Computed values

Crystal & Space group & System & Method & Remark & Cleavage energy [J/m²] \\
\hline
ZrSn₂S₆ & C2/m, #12 & 2D sheet, 1 monolayer & rev-vdW-DF2 & - & 0.3 \\
ordered FeS₀.₅Se₀.₅ & P4mm, #99 & 2D sheet, N = 3 layers & PBE+D3(BJ) & doubtful & 0.5 \\